[r²SCAN on r²SCAN+rVV10 geometries] free-standing (-111) slab of monoclinic (P21/c) Hf0.5Zr0.5O2 with 8 cation layers, alternating Hf/Zr planes, optimized in-plane lattice constants, areas from the as-cut cell, no adsorbates (remark: not checked against measurements): E_surf (mean of both faces) = 1.19 J/m², energy above the bulk monoclinic (P21/c) polymorph = 204.2 meV per cation, absolute electrostatic potential energy difference between the vacuum regions on either side of the slab = 0.05 eV
[r²SCAN+rVV10] isolated slab of 8 cation layers cleaved from bulk α-Ga2O3 (corundum, R-3c) along the (0001) plane, bare slab, Miller indices for a 5.0 × 5.0 × 13.4 Å cell (remark: not checked against measurements): E_surf (mean of both faces) = 1.50 J/m², energy relative to the bulk β (C2/m) phase = 251.6 meV per cation, energy of the crystal that it was cut from relative to the bulk β (C2/m) phase = -1.3 meV per cation, absolute electrostatic potential energy difference between the vacuum regions on either side of the slab = 0.00 eV
[rev-vdW-DF2] orthorhombic rhodium silicide Rh2Si (111) surface in Pnma, outer planes as cut: Rh/Si/Si/Rh at depths of 0.0/0.1/0.3/0.9 Å, axes: 5.5 × 3.9 × 7.4 Å (remark: not checked against measurements): E_surf = 2.38 J/m²
[PBEsol on r²SCAN+rVV10 geometries] substrate-free ultrathin HfO2 film (polar orthorhombic Pmn21 parent phase, (110) orientation, 5 cation layers), indexed with a = 3.4 Å, b = 5.1 Å, c = 3.8 Å, clean slab biaxially strained by +1.5% (remark: not checked against measurements): E_surf (mean of both faces, relative to the equally strained crystal) = 1.41 J/m², energy relative to the unstrained bulk monoclinic (P21/c) phase = 552.3 meV per cation, energy of the bulk counterpart under the same strain above the strain-free bulk P21/c phase = 130.8 meV per cation, absolute electrostatic potential energy difference between the vacuum regions on either side of the slab = 0.01 eV
[optB88-vdW//rev-vdW-DF2] hexagonal tantalum silicide TaSi2 (10-10) surface in P6422, outer planes as cut: Si/Ta2/Si/Si2 at depths of 0.0/0.8/1.5/2.2 Å (remark: not checked against measurements): E_surf (at mid-range chemical potentials) = 2.56 J/m²
[r²SCAN on r²SCAN+rVV10 geometries] a free-standing (100) film of 4 cation layers cut from α-PbO2-type (Pbcn) TiO2, indexed on a 4.5 × 5.5 × 4.9 Å cell, bare (remark: not checked against measurements): E_surf (mean of both faces) = 1.47 J/m², absolute electrostatic potential energy difference between the vacuum regions on either side of the slab = 0.00 eV
[LDA on r²SCAN+rVV10 geometries] free-standing (111) slab of monoclinic (P21/c) ZrO2 with 5 cation layers, 1 O removed per 49 Å² of each surface, with 2 Cl added in place of each (remark: not checked against measurements): E_surf (mean of both faces, relative to the crystal and free HCl and H2O at 0 K) = 0.96 J/m², formation energy relative to bulk monoclinic P21/c and gas-phase HCl and H2O at 0 K = 294.9 meV per cation, oxygen-to-chlorine substitution energy of the bare film per O replaced by 2 Cl (reactant HCl, byproduct H2O, negative if favorable) = -1.736 eV, absolute electrostatic potential energy difference between the vacuum regions on either side of the slab = 0.34 eV
[LDA on rescaled PBEsol geometries] Cu in Fm-3m, (223) surface, unreconstructed, vicinal to (111) (remark: not checked against measurements): E_surf = 1.95 J/m² [experimental value: Cu (Fm-3m): mean surface energy 1.7 J/m² (solid-vapor)]
[LDA on r²SCAN+rVV10 geometries] isolated slab of 8 cation layers cleaved from bulk α-Al2O3 (corundum, R-3c) along the (01-12) plane, reference cell for hkl: 4.8 × 4.8 × 13.0 Å, O → NH substitutions per face: 1 per 24 Å² (remark: not checked against measurements): E_surf (mean of both faces, relative to the crystal and free NH3 and H2O at 0 K) = 2.74 J/m², energy relative to the bulk α (corundum, R-3c) phase and free NH3 and H2O at 0 K = 518.9 meV per cation, reaction energy relative to the bare film per O replaced by NH, with NH3 consumed and H2O released (negative if favorable) = 1.066 eV
[r²SCAN+rVV10] freestanding ZnO thin film with (10-10) orientation and 6 cation layers derived from the wurtzite structure (P63mc), 2×1 supercell, 1 NH3 adsorbed on each surface per 34 Å² cell (remark: not checked against measurements): E_surf (mean of both faces, relative to the crystal and free NH3 at 0 K) = 0.63 J/m², energy with respect to bulk wurtzite (P63mc) and gas-phase NH3 at 0 K = 109.8 meV per cation, average adsorption energy E_ads per NH3 molecule, referenced to the clean slab (negative if favourable) = -1.393 eV
[RPBE//rev-vdW-DF2] orthorhombic zirconium silicide ZrSi2 (011) surface in Cmcm, outer planes as cut: Si/Zr/Si2/Zr at depths of 0.0/0.2/0.7/1.2 Å, axes: 3.7 × 14.8 × 3.7 Å (remark: not checked against measurements; the surface reconstructs far from this termination): E_surf = 1.70 J/m²
[LDA on r²SCAN+rVV10 geometries] a free-standing (001) film of 7 cation layers cut from rutile (P42/mnm) SnO2, bare (remark: not checked against measurements): E_surf (mean of both faces) = 2.27 J/m², energy difference ΔE relative to the bulk tetragonal rutile (P42/mnm) phase = 910.8 meV per cation, absolute electrostatic potential energy difference between the vacuum regions on either side of the slab = 0.01 eV
[RPBE//rev-vdW-DF2] orthorhombic titanium silicide TiSi2 (001) surface in Fddd, axes: 4.8 × 8.3 × 8.5 Å (remark: not checked against measurements): E_surf = 1.72 J/m²
[RPBE//rev-vdW-DF2] cubic intermetallic PtAl2 (221) surface in Fm-3m, outer planes as cut: Al2/Pt/Al2/Pt at depths of 0.0/0.5/1.0/1.5 Å (remark: not checked against measurements; the surface reconstructs far from this termination): E_surf (at mid-range chemical potentials) = 1.11 J/m²
[optB88-vdW//rev-vdW-DF2] orthorhombic platinum silicide PtSi (201) surface in Pnma, outer planes as cut: Pt/Si/Pt/Pt at depths of 0.0/0.2/0.3/1.3 Å, axes: 5.7 × 3.6 × 6.0 Å (remark: not checked against measurements): E_surf (at mid-range chemical potentials) = 1.71 J/m²
[DFT (PBEsol)] cubic Mo in Im-3m, (9 9 -2) face, miscut from (110), without reconstruction (remark: not checked against measurements): E_surf = 3.30 J/m²
[LDA on r²SCAN+rVV10 geometries] isolated MgO(210) slab of 16 cation planes built from the B1 (Fm-3m) phase, clean surface (remark: not checked against measurements): E_surf (mean of both faces) = 1.94 J/m², energy relative to the bulk rock salt (Fm-3m) phase = 296.4 meV per cation, absolute electrostatic potential energy difference between the vacuum regions on either side of the slab = 0.00 eV
[r²SCAN+rVV10] isolated AlN(100) slab of 5 cation planes built from the B1 (Fm-3m) phase, clean surface (remark: not checked against measurements): E_surf (mean of both faces) = 1.81 J/m², E − E_bulk(wurtzite, P63mc) = 656.1 meV per cation, energy of the crystal that it was cut from relative to the bulk wurtzite (P63mc) phase = 289.1 meV per cation, absolute electrostatic potential energy difference between the vacuum regions on either side of the slab = 0.00 eV
[RPBE//rev-vdW-DF2] hexagonal vanadium silicide VSi2 (10-13) surface in P6222, outer planes as cut: Si2/V/Si2/Si at depths of 0.0/0.3/0.6/0.9 Å (remark: not checked against measurements): E_surf (at mid-range chemical potentials) = 2.12 J/m²
[RPBE//rev-vdW-DF2] hexagonal titanium silicide Ti5Si3 (10-10) surface in P63/mcm, outer planes as cut: Ti2/Si2/Si2/Ti2 at depths of 0.0/0.4/1.8/2.1 Å (remark: not checked against measurements): E_surf (at mid-range chemical potentials) = 2.71 J/m²
[RPBE//rev-vdW-DF2] orthorhombic iridium silicide IrSi (111) surface in Pnma, outer planes as cut: Ir/Si/Ir/Si2 at depths of 0.0/0.8/1.1/1.2 Å, axes: 5.6 × 3.3 × 6.3 Å (remark: not checked against measurements): E_surf = 1.70 J/m²